Simulation summary

We ran optB88-vdW//r2SCAN+rVV10 on HfCl4 adsorbed on a full inhibitor layer of butylphosphonic acid (bound by BuPO3H2 → PC4H10O3* + ½ H2; 5.4 per nm²) on clean cobalt (0001) surface (A = 1.47 nm² per cell) (remark: not checked against measurements) and found that its molecular adsorption energy (negative if bound) is -0.46 eV.

When the reaction Ru(tmm)(CO)3 → C7H5O3Ru* + H* (by C-H scission; Ru(tmm)(CO)3 = tricarbonyl(trimethylenemethane)ruthenium) at a full inhibitor layer of pyridine (bound by pyridine → C5H4N* + ½ H2; 4.2 per nm²), less one molecule per cell, on clean platinum (111) surface (A = 1.67 nm² per cell) is calculated with optB88-vdW//r2SCAN+rVV10 (remark: not checked against measurements; the inhibitors move aside, over an unknown barrier; the top may be a constrained point on the way into the layer), the transition-state energy (relative to the separated reactants) is 0.53 eV and the shift of the transition-state energy by the inhibitor (inhibited less uninhibited surface, each at its best site) is 2.74 eV.

When the reaction HfCl4 → HfCl3* + Cl* on a-HfO2 with 6.7 F/nm² (in-plane cell area 1.19 nm², pressure of the gas 10 Pa) is calculated with transition-state theory on r2SCAN+rVV10 (remark: this method missed its lab check on sticking probabilities; a lower path may exist; an unconfirmed saddle; includes a rearrangement of the surface; one patch of a glass that a learned potential made; the product can fall back, so it assumes a further step that takes 1 s; the saddle may be that of another motion; the slab has a lower form; with estimated vibrations), the log10 of the net rate per site in s⁻¹, ignoring competing reactions (150 °C) is 0.3, the log10 of the net rate per site in s⁻¹, ignoring competing reactions (250 °C) is 0.2, the log10 of the net rate per site in s⁻¹, ignoring competing reactions (350 °C) is 0.2 and the log10 of the net rate per site in s⁻¹, ignoring competing reactions (450 °C) is -0.6.

When the reaction C4H7O2* + H2 → nPrCOOH + H* at a full inhibitor layer of butanoic acid (bound by nPrCOOH + OH* → C4H7O2* + H2O; 3.4 per nm²) on a-SiO2 with an OH site density of 4.1 sites/nm² (A = 1.45 nm² per cell) is calculated with rev-vdW-DF2//r2SCAN+rVV10 (remark: r2SCAN+rVV10 missed its lab check on layers' densities and losses; one patch of a glass that a learned potential made; the slab has a lower form), the reaction energy (from the separated reactants to the adsorbed products) is 0.55 eV, the reaction energy (from the separated reactants to the separated products) is 1.31 eV and the desorption energy of the gaseous product is 0.76 eV.

When the reaction hexyne → C6H9* + H* (by C-H scission; hexyne = 3-hexyne) on disordered RuO2 adlayer on Ru(0001) with surface OH coverage of 3.8 per nm² (model of native RuOx on Ru) (A = 1.57 nm² per cell) is calculated with r2SCAN+rVV10 (remark: this method missed its lab check on barriers; one patch of a glass that a learned potential made), the activation barrier (from the adsorbed state) is 1.25 eV and the transition-state energy (relative to the separated reactants) is -0.15 eV.

When the reaction [C4H11O3Si]H* + Hf(NMe2)4 → [C4H11O3Si]Hf(NMe2)3* + HNMe2 (Hf(NMe2)4 = tetrakis(dimethylamido)hafnium) at a full inhibitor layer of butyltrihydroxysilane (bound by Si(nBu)(OH)3 → SiC4H11O3* + ½ H2; 5.4 per nm²) on clean copper (111) surface (A = 1.48 nm² per cell) is calculated with optB88-vdW//r2SCAN+rVV10 (remark: not checked against measurements; from a constrained structure, not a true saddle; the reference layer relaxed to a lower form), the transition-state energy (relative to the separated reactants) is 3.88 eV and the activation barrier (from the adsorbed state) is 4.60 eV.

We ran rev-vdW-DF2//r2SCAN+rVV10 on the reaction O-H* + SiMe2(C2H4CF3)(NMe2) → O-SiMe2(C2H4CF3)* + HNMe2 (SiMe2(C2H4CF3)(NMe2) = (dimethylamino)dimethyl(3,3,3-trifluoropropyl)silane) on a-Al2O3 with an OH site density of 7.2 sites/nm² (A = 1.11 nm² per cell) (remark: not checked against measurements; one patch of a glass that a learned potential made; the slab has a lower form) and found that its reaction energy (from the separated reactants to the adsorbed products) is -1.89 eV and its desorption energy of the gaseous product is 0.80 eV.

We ran transition-state theory on r2SCAN+rVV10 on HfCl4 adsorbed on a full inhibitor layer of (dimethylamino)trimethylsilane (bound by SiMe3(NMe2) → SiC5H14N* + ½ H2; 1.9 per nm²), less one molecule per cell, on clean c-TaN(100), distorted (in-plane cell area 1.54 nm², pressure of the gas 10 Pa) (remark: not checked against measurements; its electronic state is in doubt; the ideal slab's distortion is peculiar to this cell; with estimated vibrations) and found that its log10 of the equilibrium fractional coverage by the intact molecule, ignoring reactions (250 °C) is 0.0.

When the reaction C5H9O2* → C4H9* + CO2 at a full inhibitor layer of pivalic acid (bound by tBuCOOH → C5H9O2* + ½ H2; 3.9 per nm²) on bare TiN(100) surface (A = 1.78 nm² per cell) is calculated with transition-state theory on r2SCAN+rVV10 (remark: this method missed its lab check on layers' densities and losses; from a constrained structure, not a true saddle; its electronic state is in doubt; the path was followed in a higher electronic state; the saddle may be that of another motion; with estimated vibrations), the Arrhenius activation energy of the forward reaction (250 °C) is 3.30 eV, the log10 of the prefactor of the forward reaction in s⁻¹ (250 °C) is 13.3, the log10 of the rate constant of the forward reaction in s⁻¹ (250 °C) is -18.5 and the log10 of the reverse rate constant in s⁻¹ (250 °C) is 6.1.

We ran transition-state theory on r2SCAN+rVV10 on the reaction HfCl4 → HfCl3* + Cl* at a full inhibitor layer of 1,3-dimethylimidazol-2-ylidene (bound by IMe → C5H7N2* + ½ H2; 3.4 per nm²) on clean tungsten (110) surface (in-plane cell area 1.48 nm², pressure of the gas 10 Pa) (remark: not checked against measurements; from a constrained structure, not a true saddle; the inhibitors move aside, over an unknown barrier; the top may be a constrained point on the way into the layer; with estimated vibrations) and found that its log10 of the forward rate per site in s⁻¹, ignoring the reverse reaction (250 °C) is 0.4.

When the reaction N-H* + HfCp(NMe2)3 → N-Hf(C5H5)(NMe2)2* + HNMe2 (HfCp(NMe2)3 = (cyclopentadienyl)tris(dimethylamido)hafnium) on a-Si3N4 with 4.3 NH2/nm² and 4.3 NH/nm² (A = 1.16 nm² per cell) is calculated with rev-vdW-DF2//r2SCAN+rVV10 (remark: r2SCAN+rVV10 missed its lab check on barriers; its edge-sharing tetrahedra may be unusually reactive; one patch of a glass that a learned potential made; the slab has a lower form), the transition-state energy (relative to the separated reactants) is -0.30 eV.

When the reaction [C4H10O3Si]H* + RuO4 → [C4H10O3Si]ORuO2(OH)* at a full inhibitor layer of butyltrihydroxysilane (bound by Si(nBu)(OH)3 → SiC4H11O3* + ½ H2; 5.1 per nm²) on clean ruthenium (0001) surface (A = 1.57 nm² per cell) is calculated with rev-vdW-DF2//r2SCAN+rVV10 (remark: not checked against measurements), the transition-state energy (relative to the separated reactants) is 0.67 eV and the reaction energy (from the separated reactants to the adsorbed products) is -1.33 eV.

When the reaction MoO2Cl2 → MoO2Cl* + Cl* at a full inhibitor layer of butanethiol (bound by BuSH → C4H9S* + ½ H2; 5.0 per nm²) on Mo(110) with a (2×1) overlayer of 0.5 ML O in threefold hollow sites (A = 1.82 nm² per cell) is calculated with r2SCAN+rVV10 (remark: not checked against measurements; the inhibitors move aside, over an unknown barrier), the reaction energy (from the separated reactants to the adsorbed products) is -0.18 eV.

When the reaction [C6H6N]* + MoCl5 → Cl* + [C6H6N]MoCl4 at a full inhibitor layer of aniline (bound by aniline + OH* → C6H6N* + H2O; 4.9 per nm²), less one molecule per cell, on hydroxylated (0001) surface of wurtzite ZnO with 5.6 bridging OH groups per nm² (A = 1.44 nm² per cell) is calculated with r2SCAN+rVV10 (remark: not checked against measurements; other bonds change too; the polar slab has an unscreened field; the reference layer relaxed to a lower form), the reaction energy (from the separated reactants to the separated products) is -0.34 eV.

We ran transition-state theory on optB88-vdW//r2SCAN+rVV10 on the reaction C4H10O3P* + H2O → BuPO3H2 + OH* at a full inhibitor layer of butylphosphonic acid (bound by BuPO3H2 + OH* → PC4H10O3* + H2O; 1.4 per nm²) on amorphous WO3 with 4.1 OH per nm² (a model of tungsten's native oxide) (1.46 nm² cell, gas at 10 Pa) (remark: r2SCAN+rVV10 missed its lab check on layers' densities and losses; one patch of a glass that a learned potential made; with estimated vibrations) and found that its Arrhenius activation energy of desorption of the gaseous product (250 °C) is 1.35 eV and its log10 of the rate constant of desorption of the gaseous product in s⁻¹ (250 °C) is 6.4.

When the reaction [C4H9S]* + Ru(tmm)(CO)3 → [C4H9S]Ru(tmm)(CO)2* + CO (Ru(tmm)(CO)3 = tricarbonyl(trimethylenemethane)ruthenium) at a full inhibitor layer of butanethiol (bound by BuSH + OH* → C4H9S* + H2O; 5.7 per nm²), less one molecule per cell, on wurtzite-structure (B4) CoO(0001) with 5.7 bridging OH per nm², standing in for the native oxide of cobalt (in-plane cell area 1.40 nm², pressure of the gas 10 Pa) is calculated with transition-state theory on optB88-vdW//r2SCAN+rVV10 (remark: not checked against measurements; from a constrained structure, not a true saddle; the final products' energy is unknown; this method nearly closes the oxide's gap; with estimated vibrations), the log10 of the net rate per site in s⁻¹, ignoring competing reactions (150 °C) is -45.0, the log10 of the net rate per site in s⁻¹, ignoring competing reactions (250 °C) is -36.5 and the log10 of the net rate per site in s⁻¹, ignoring competing reactions (350 °C) is -30.7.

We ran r2SCAN+rVV10 on MoCl5 adsorbed on a full inhibitor layer of (dimethylamino)trimethylsilane (bound by SiMe3(NMe2) → SiC5H14N* + H*; 2.7 per nm²) on clean CoSi2(111) surface with Si-Co-Si trilayer termination (A = 1.10 nm² per cell) (remark: not checked against measurements; the adsorbed precursor is ionized, so this holds only at about one per cell) and found that its molecular adsorption energy (negative if bound) is -1.14 eV.

We ran transition-state theory on optB88-vdW//r2SCAN+rVV10 on bis(acetylacetonato)dicarbonylruthenium adsorbed on hydroxylated monoclinic ZrO2(-111) facet bearing 4.5 bridging OH groups per square nanometer (A = 1.33 nm² per cell) (remark: not checked against measurements; crowded by its periodic images; includes a rearrangement of the surface; the adsorbed molecule has a nearly broken bond) and found that its Arrhenius activation energy of molecular desorption (250 °C) is 2.01 eV, its log10 of the rate constant of molecular desorption in s⁻¹ (150 °C) is -2.6, its log10 of the rate constant of molecular desorption in s⁻¹ (250 °C) is 2.0, its log10 of the rate constant of molecular desorption in s⁻¹ (350 °C) is 5.1 and its log10 of the rate constant of molecular desorption in s⁻¹ (450 °C) is 7.4.

When the reaction MoOF3* + H2 → MoHOF2* + HF on amorphous Ta2O5 with 4.7 OH per nm², carrying the product of O-H* + MoOF4 → O-MoOF3* + HF (1.27 nm² cell, gas at 10 Pa) is calculated with transition-state theory on r2SCAN+rVV10 (remark: not checked against measurements; one patch of a glass that a learned potential made; the precursor's own reaction is doubtful; the slab has a lower form; with estimated vibrations), the Arrhenius activation energy of desorption of the gaseous product (250 °C) is 0.39 eV, the log10 of the prefactor of desorption of the gaseous product in s⁻¹ (250 °C) is 16.0 and the log10 of the rate constant of desorption of the gaseous product in s⁻¹ (250 °C) is 12.2.

We ran transition-state theory on HSE06-D3(BJ)//r2SCAN+rVV10 (no better than guessing on published processes) on the initial uptake of (cyclopentadienyl)tris(dimethylamido)hafnium with no inhibitor on Si(110), with one H on each top Si atom versus amorphous SiO2 with 4.1 OH per nm² (precursor at 10 Pa) (remark: r2SCAN+rVV10 missed its lab check on sticking probabilities; first steps on ideal surfaces, not a film's selectivity; one patch of a glass that a learned potential made; the slab has a lower form; this approach missed its lab check on selectivity; uptake on H-terminated Si(110) may be too high) and found that its log10 of the uptake rate on H-terminated Si(110) over that on SiO2 (150 °C) is -6.7, its log10 of the uptake rate on H-terminated Si(110) over that on SiO2 (250 °C) is -6.7 and its log10 of the uptake rate on H-terminated Si(110) over that on SiO2 (350 °C) is -6.7.

We ran r2SCAN+rVV10 on the reaction C2H3O2* + H2 → AcOH + H* at a full inhibitor layer of acetic acid (bound by AcOH → C2H3O2* + H*; 3.2 per nm²) on clean C54-TiSi2(001) surface (A = 1.57 nm² per cell) (remark: this method missed its lab check on layers' densities and losses; other bonds change too; the slab has a lower form) and found that its reaction energy (from the separated reactants to the adsorbed products) is 0.64 eV, its reaction energy (from the separated reactants to the separated products) is 1.59 eV and its desorption energy of the gaseous product is 0.96 eV.

We ran r2SCAN+rVV10 on the reaction Ru(EtCp)2 → C14H17Ru* + H* (by C-H scission; Ru(EtCp)2 = bis(ethylcyclopentadienyl)ruthenium) at a full inhibitor layer of butanethiol (bound by BuSH → C4H9S* + ½ H2; 7.0 per nm²), less one molecule per cell, on bare Rh(111) (0.99 nm² cell) (remark: not checked against measurements; a higher saddle may lie on the way; r2SCAN+rVV10's magnetism here may be an artefact; the reference layer relaxed to a lower form) and found that its transition-state energy (relative to the separated reactants) is 2.94 eV, its activation barrier (from the adsorbed state) is 3.65 eV and its shift of the transition-state energy by the inhibitor (inhibited less uninhibited surface, each at its best site) is 4.80 eV.

When the reaction Ge-H* + B2H6 → Ge-B2H5* + H2 on dimerized (100) face of Si0.5Ge0.5 (2×1 reconstruction, every dimer atom singly H-terminated) (in-plane cell area 1.22 nm², pressure of the gas 10 Pa) is calculated with transition-state theory on r2SCAN+rVV10 (remark: this method missed its lab check on sticking probabilities; one random arrangement of the alloy; other bonds change too), the log10 of the net rate per site in s⁻¹, ignoring competing reactions (150 °C) is -10.9, the log10 of the net rate per site in s⁻¹, ignoring competing reactions (250 °C) is -8.4, the log10 of the net rate per site in s⁻¹, ignoring competing reactions (350 °C) is -6.7 and the log10 of the net rate per site in s⁻¹, ignoring competing reactions (450 °C) is -5.4.

We ran transition-state theory on rev-vdW-DF2//r2SCAN+rVV10 on the reaction Si-H* + MoOCl4 → Si-MoOCl3* + HCl on H-passivated Si(110) with a single H bonded to every outermost Si atom (in-plane cell area 1.25 nm², pressure of the gas 10 Pa) (remark: this method missed its lab check on sticking probabilities; a lower path may exist; a spin crossing wasn't calculated; an electron probably moves on adsorption; its electronic state is in doubt) and found that its log10 of the net rate per site in s⁻¹, ignoring competing reactions (150 °C) is -9.1, its log10 of the net rate per site in s⁻¹, ignoring competing reactions (250 °C) is -7.0, its log10 of the net rate per site in s⁻¹, ignoring competing reactions (350 °C) is -5.5 and its log10 of the net rate per site in s⁻¹, ignoring competing reactions (450 °C) is -4.3.